formula; functional; shortest adatom–B bond length at the saddle point of the hop with the lowest activation energy [angstrom]; transition-state height above the clean surface's topmost atom, for the lowest-barrier hop [angstrom]; Bader charge in the transition state (TS) of the easiest hop [e]; magnitude of the adatom's Hirshfeld magnetic moment (spin only) at the easiest hop's transition state [μ_B]
single Mo adatom on monolayer h-BN under 1.5% of biaxial tension; r2SCAN+rVV10; 3.00; 2.96; 0.07; 5.68